Calculations on Au at the Mg position (13-fold site) in Ag₂RhMg₃ (space group P4/mmm) (1 of 12 replaced) with r2SCAN meta-GGA yield a substitutional energy of 0.73 eV.
Calculations on a (101) film of Al₄Pt₄Ba (approximately 8 Å thick, indexed in the ordered unit cell, with In on the outermost Al sites) with BEEF-vdW yield a work function Φ of 4.43 eV.
Calculations on the (010) surface plane of Sn₄InSr (space group Immm) (10.5 Å thick) with GGA-PBEsol (remark: doubtful) yield a N(E) within ~0.2 eV of E_F of 0.440 states/eV per atom.
Calculations on the (110) surface plane of Zn₅PdPt₄ (space group P4/mmm) (6.0 Å thick) with r2SCAN meta-GGA yield a specific surface energy of 1.68 J/m².
Calculations on Pb at the Si position (site 3 of 3) in β′-Mg₉Si₅ (1 of 10 replaced) with HSE06 hybrid DFT (remark: doubtful: it includes the strain energy of another functional's geometry) yield a substitutional energy of 0.22 eV.
Calculations on Cd substituting for Sc in ScTe (space group P63/mmc) (1 in 16) with GGA-PBEsol yield a N(E) within ~0.4 eV of E_F of 0.638 states/eV per atom.
With HSE06 hybrid DFT, we obtain for a neutral Cd vacancy in CdO (space group Pm3̄n) (24-atom cell, Cd-rich growth conditions) (remark: doubtful: it includes the strain energy of another functional's geometry) a ΔE_f of 5.82 eV.
Calculations on the (100) surface plane of AgMgSr₆ (space group I4/mmm) (8.6 Å thick) with GGA-PBEsol yield a calculated energy gap of 0.00 eV.
Calculations on the (101) surface plane of Sc₂Ge (space group P4/nmm) (10.6 Å thick) with r2SCAN meta-GGA yield a work function Φ of 2.50 eV.
With r2SCAN meta-GGA, we obtain for Hg substituting for Ga (site 4 of 5) in InGa5As3Sb3 (space group Cm) (10% Hg) a unit cell dimension a of 21.99 Å, a b of 4.194 Å, a length of lattice vector c of 7.427 Å, a doped-site bond distance d_avg, averaged over the 4 nearest neighbours of 2.707 Å and a ΔV/V (per-atom volumes) of 1.235 %.
With r2SCAN+D3(BJ), we obtain for neutral O in an interstitial position in Ag₂RhMg₆ (space group P3̄m1) (36-atom supercell, elemental reference states) (remark: doubtful: it includes the strain energy of another functional's geometry) a ΔE_f of -4.37 eV.
With r2SCAN meta-GGA, we obtain for the (001) surface of Pt6Ni5Zn (space group Immm) (17.2 Å film) (remark: doubtful) a specific surface energy of 2.29 J/m².
Calculations on a neutral Li vacancy (8-fold site) in Li4RuH6 (space group R-3c) (44-atom cell) with HSE06 hybrid DFT (remark: doubtful: the cell's symmetry or starting geometry may have kept it from a lower structure) yield a calculated largest E_g near the Fermi energy of 2.174 eV, a calculated E_LUMO − E_HOMO of 0.590 eV and a largest local magnetic moment (spin contribution) of 0.280 μ_B.
With DFT-LDA, we obtain for the (112̄0) surface plane of SnCuSb (space group P3m1) (6.1 Å thick) a work function Φ of 4.52 eV.
Calculations on Cd at the Ag position in InZnAg₂ (space group I4/mmm) (1 of 16 replaced) with HSE06 hybrid DFT yield a substitutional energy of 0.32 eV.
In the lab, bulk CeSb (Fm-3m) shows a band gap of 0 eV (a metal, no gap). Calculations on the (001) surface plane of CeSb (space group Fm3̄m) (12.5 Å thick) with r2SCAN meta-GGA yield a calculated energy gap of 0.00 eV.